DFT results

HSE06 gives V_Si near the interface of a pseudomorphic Ge film on Si(001) (d = 2.1 Å into Si from interface 1, 4 bonded Si neighbours) (remark: one site in one model) a net spin moment (charge state -2) of 0.00 μB and a shortest distance across the vacancy, Si-Si (charge state -2) of 2.52 Å.
HSE06 gives Co on Pd's site in free-standing monolayer PdS2 (pentagonal) (remark: such sites, shapes and spins missed their lab check) a net spin moment (charge -1) of 2 μB, a distance from the Co atom to its nearest neighbour, S (charge -1) of 2.29 Å and a Bader charge of the Co atom (charge -1) of 0.69 e.
HSE06 predicts that Ga_Si near the SiO₂/Al₀.₂₅Ga₀.₇₅N polar-face interfaces (6.0 Å into amorphous SiO₂ from interface 1 (metal-polar Al₀.₂₅Ga₀.₇₅N(0001)/SiO₂), site bonded to 4 O) (remark: one site in one model) has a net spin moment (charge state -1) of 0.00 μB, a length of the Ga atom's shortest bond, to O (charge state -1) of 1.757 Å and an intrinsic atomic orbital (IAO) charge of the Ga atom (charge state -1) of 1.25 e.
HSE06 gives interstitial H near the interface of nitrided SiO2 on Si(110) (d = 0.5 Å from interface 1 into a-SiO₂, bonding: 1 N (q = +1), 1 Si (q = -1)) (remark: one site in one model) a net spin moment (charge state +1) of 0.00 μB, a length of the H atom's shortest bond, to N (charge state +1) of 1.031 Å and an intrinsic atomic orbital (IAO) charge of the H atom (charge state +1) of 0.32 e.
HSE06 gives Al_Ga defect close to the pseudomorphic Al₀.₂₅Ga₀.₇₅N-on-GaN(0001) interface (interface 2: N-polar GaN(0001̄) against Al₀.₂₅Ga₀.₇₅N, site 4.2 Å into GaN with 4 N neighbours) (remark: one site in one model) a net spin moment (charge state 0) of 0.00 μB, a length of the Al atom's shortest bond, to N (charge state 0) of 1.894 Å and an intrinsic atomic orbital (IAO) charge of the Al atom (charge state 0) of 1.08 e.
HSE06 gives an N vacancy plus H close to the interface between HfO₂ and the (0001) face of GaN (at a depth of 1.5 Å in GaN, measured from interface 1 between its Ga face (0001) and HfO₂) (remark: one site in one model; its depth differs with its charge) a net spin moment (charge state -1) of 1 μB, a length of the H atom's shortest bond, to Ga (charge state -1) of 1.824 Å, an intrinsic atomic orbital (IAO) charge of the H atom (charge state -1) of -0.21 e and a largest Hirshfeld spin of one atom, on Ga (charge state -1) of 0.14 μB.
HSE06+D3(BJ) gives the oxygen interstitial (O_i) in the vicinity of the monolayer MoS₂/a-Al₂O₃ interface (0.2 Å into the monolayer MoS2 from interface 1, bonded to 1 S at charge 0, bonded to 1 Al + 1 S at charge -2) (remark: one site in one model) a net spin moment (charge state -2) of 0.00 μB, a length of the O atom's shortest bond, to S (charge state -2) of 1.534 Å and an intrinsic atomic orbital (IAO) charge of the O atom (charge state -2) of -0.83 e.
HSE06 predicts that a V_Si(H)_3 complex in the near-interface region of Si₂N₂O on Si(001) (at a depth of 3.5 Å in the Si from interface 1) (remark: one site in one model) has a net spin moment (charge state +2) of 1 μB and a largest Hirshfeld spin of one atom, on Si (charge state +2) of 0.51 μB.
HSE06 predicts that an O vacancy plus H close to the interface between Al₂SiO₅ and the (0001) face of GaN (depth 0.8 Å in a-Al₂SiO₅ from interface 1 with the Ga face (0001) of GaN) (remark: one site in one model) has a net spin moment (charge state +1) of 0.00 μB, a length of the H atom's shortest bond, to Ga (charge state +1) of 1.560 Å and an intrinsic atomic orbital (IAO) charge of the H atom (charge state +1) of -0.12 e.
HSE06 predicts that Si on C's site near the interface of SiO2 on the polar faces of 4H-SiC (model 3) (0.7 Å into the 4H-SiC from interface 1, the Si face, (0001), of 4H-SiC against SiO2, at a site bonded to 4 Si) (remark: one site in one model) has a net spin moment (charge state +1) of 1 μB, a length of the Si atom's shortest bond, to Si (charge state +1) of 2.205 Å, an intrinsic atomic orbital (IAO) charge of the Si atom (charge state +1) of -0.18 e and a largest Hirshfeld spin of one atom, on Si (charge state +1) of 0.21 μB.
HSE06 predicts that an N vacancy near the interface of Si3N4 on GaN(1-100) (2.5 Å into the amorphous Si3N4 from interface 2, at a site bonded to 3 Si) (remark: one site in one model) has a net spin moment (charge state +3) of 0.00 μB and a shortest distance across the vacancy, Si-Si (charge state +3) of 2.89 Å.
HSE06 predicts that interstitial In atom in the vicinity of the a-Al₂O₃/a-InGaZn₄O₇ interface (6.4 Å into the amorphous InGaZn4O7 from interface 1, bonded to 5 O at charge +3) (remark: one site in one model; the defect moves or rebonds away from this site) has a net spin moment (charge state +3) of 0.00 μB, a length of the In atom's shortest bond, to O (charge state +3) of 2.036 Å and an intrinsic atomic orbital (IAO) charge of the In atom (charge state +3) of 1.11 e.
HSE06 predicts that an O vacancy with 2 N in place of 2 O beside it near the interface of Al2O3 on GaN(0001) (depth 0.8 Å in a-Al₂O₃ from interface 1 with the Ga face (0001) of GaN) (remark: one site in one model; involves a charge at which two N have bonded as N2 or its anion; the defect moves or rebonds away from this site) has a net spin moment (charge state +3) of 1 μB and a largest Hirshfeld spin of one atom, on N (charge state +3) of 0.41 μB.
HSE06 predicts that an O vacancy near the interface of amorphous La2O3 on amorphous HfO2 (3.2 Å into the amorphous HfO2 from interface 2, at a site bonded to 3 Hf) (remark: one site in one model) has a net spin moment (charge state +1) of 1 μB, a shortest distance across the vacancy, Hf-Hf (charge state +1) of 3.46 Å and a largest Hirshfeld spin of one atom, on Hf (charge state +1) of 0.31 μB.
HSE06-D3(BJ) on r²SCAN+rVV10 geometries gives one F atom on free-standing pristine monolayer 1H-MoS2 (at the transition state for passing through) (remark: bonds of the sheet break open) a net spin moment of 1 μB, a size of the largest atomic moment that opposes the main one (in its PAW sphere) of 0.42 μB, a size of the largest atomic moment (in its PAW sphere) of 0.69 μB and a computed gap between the filled and empty levels at Γ (in a periodic sheet of 81 atoms) of 0.79 eV.
HSE06 gives an O vacancy with added N near the interface of amorphous HfO2 on amorphous InGaZn4O7 (2.7 Å into the amorphous InGaZn4O7 from interface 1) (remark: one site in one model; the defect moves or rebonds away from this site; its depth differs with its charge) a net spin moment (charge state +3) of 0.00 μB, a length of the N atom's shortest bond, to O (charge state +3) of 1.401 Å and an intrinsic atomic orbital (IAO) charge of the N atom (charge state +3) of -0.23 e.
HSE06 gives a regular Si-Si bond with added H and OH near the interface of Si4O5N2 on Si(001) (0.1 Å into the amorphous Si4O5N2 from interface 2) (remark: one site in one model; its depth differs with its charge) a net spin moment (charge state +2) of 0.00 μB.
HSE06 gives a V_O–N pair near the monoclinic HfO₂(001)/amorphous SiO₂ heterointerface (5.9 Å inside the m-HfO₂ layer, measured from interface 1) (remark: one site in one model) a net spin moment (charge state +2) of 1 μB, a length of the N atom's shortest bond, to O (charge state +2) of 1.370 Å, an intrinsic atomic orbital (IAO) charge of the N atom (charge state +2) of -0.32 e and a largest Hirshfeld spin of one atom, on N (charge state +2) of 0.61 μB.
HSE06 predicts that an O vacancy with added F near the interface of SiO₂ on Si₀.₇₅Ge₀.₂₅(001) strained to Si (depth in Si₀.₇₅Ge₀.₂₅ = 0.3 Å, relative to interface 1) (remark: one site in one model) has a net spin moment (charge state +1) of 0.00 μB, a length of the F atom's shortest bond, to Si (charge state +1) of 1.788 Å and an intrinsic atomic orbital (IAO) charge of the F atom (charge state +1) of -0.46 e.
HSE06 predicts that N_O near the SiO₂/GaN polar-face interfaces (2.6 Å into amorphous SiO₂ from interface 2 (N face, (0001̄), of GaN), site bonded to 2 Si) (remark: one site in one model) has a net spin moment (charge state -1) of 0.00 μB, a length of the N atom's shortest bond, to Si (charge state -1) of 1.700 Å and an intrinsic atomic orbital (IAO) charge of the N atom (charge state -1) of -1.10 e.
HSE06 predicts that an As vacancy with added H near the Al₂O₃/Ga-terminated GaAs(001) interface (GaAs side, 1.7 Å from interface 1, i.e. the upper (001) face of GaAs with cation termination meeting Al₂O₃) (remark: one site in one model; the passivant doesn't stay bonded at the defect; its depth differs with its charge) has a net spin moment (charge state +3) of 1 μB, a length of the H atom's shortest bond, to O (charge state +3) of 0.971 Å, an intrinsic atomic orbital (IAO) charge of the H atom (charge state +3) of 0.41 e and a largest Hirshfeld spin of one atom, on Ga (charge state +3) of 0.46 μB.
HSE06 predicts that a Ge dangling bond (backed by two Ge and one O) with added O near the interface of GeO2 on Ge(001) (at a depth of 0.8 Å in the Ge from interface 1) (remark: one site in one model; the passivant also bonds to other atoms) has a net spin moment (charge state +1) of 0.00 μB, a length of the O atom's shortest bond, to Ge (charge state +1) of 1.725 Å and an intrinsic atomic orbital (IAO) charge of the O atom (charge state +1) of -0.79 e.
HSE06 gives a Si vacancy with 3 added H near the amorphous SiO₂/amorphous InGaZnO₄ interface (1.8 Å from interface 1 on the amorphous SiO₂ side) (remark: one site in one model) a net spin moment (charge state +1) of 0.00 μB.